Calculated properties

According to r²SCAN, a neutral Nb-on-Fe antisite in Sr2FeNbO6 [P21/c] (40-atom cell) (remark: not the ground state) has a mean outward shift of the defect site's first shell of neighbours of -0.034 Å and a largest shift of a host atom of 0.112 Å.

At the PBEsol level, La3Pd3Ag3Al5Ga [P1] (middle pair) shows a density of states within about 0.4 eV of the Fermi level of 0.655 states/eV per atom and an interaction energy of the pair (negative for attraction) of -0.013 eV.

At the HSE06 level, Mn2MoSi [C2/m] shows a density of states within about 0.4 eV of the Fermi level of 0.161 states/eV per atom, a shear modulus (Hill average) of 169.6 GPa, a Young's modulus (Hill average) of 424.4 GPa, an elastic constant C11 of 486.3 GPa, an elastic constant C12 of 203.1 GPa and an elastic constant C13 of 160.8 GPa.

According to LDA, gold replacing palladium (Au_Pd) (site 1 of 4) in Pd8NbTi2 [P-1] (site fraction 1/24) has a density of states within about 0.4 eV of the Fermi level of 0.595 states/eV per atom.

According to LDA, cadmium replacing indium (Cd_In) (site 3 of 3) in AlIn6PSb6 [P1] (site fraction 1/12) (remark: doubtful: it includes the strain energy of another functional's geometry) has a substitution energy of 0.53 eV.

According to PBEsol, α-RbN3 [I4/mcm] has a shear modulus (Hill average) of 10.56 GPa, a Young's modulus (Hill average) of 26.97 GPa, an elastic constant C11 of 37.70 GPa, an elastic constant C12 of 14.76 GPa, an elastic constant C13 of 11.82 GPa and an elastic constant C33 of 30.57 GPa.

According to r²SCAN+SOC, a neutral vacancy on the nitrogen sublattice (V_N) in PdBaN [P42/mmc] (24-atom supercell) has a density of states within about 0.4 eV of the Fermi level of 0.520 states/eV per atom.

At the HSE06 level, Ga6La [P4/nbm] shows a density of states within about 0.4 eV of the Fermi level of 0.185 states/eV per atom.

According to WC, Ba substituting for La in MgLa2Si2 [P4/mbm] (1 in 12) has a density of states within about 0.4 eV of the Fermi level of 0.496 states/eV per atom.

At the MS0 level, PdRuYLa [F-43m] shows a density of states within about 0.4 eV of the Fermi level of 0.524 states/eV per atom.

According to rVV10, ZrHf4Se10 [C2/m] has a formation energy of -1.29 eV/atom.

At the PBEsol level, Ni7V6 [R-3m] shows a density of states within about 0.4 eV of the Fermi level of 1.241 states/eV per atom, a spin polarisation near the Fermi level of 1.62 % and a largest spin moment on one atom of 0.930 μB.